{"compound": "Au/Al(111) (single adatom, 1.5% biaxial tensile strain)", "method": "transition-state theory on RPBE with r2SCAN+rVV10's prefactor", "remark": "not checked against measurements; the prefactor is assumed, and may be tenfold off", "exchange frequency per pathway with a surface atom at 25 °C [s⁻¹]": 20000, "exchange frequency per pathway with a surface atom at 100 °C [s⁻¹]": 780000, "exchange frequency per pathway with a surface atom at 250 °C [s⁻¹]": 4.9e+07, "exchange frequency per pathway with a surface atom at 400 °C [s⁻¹]": 4.9e+08}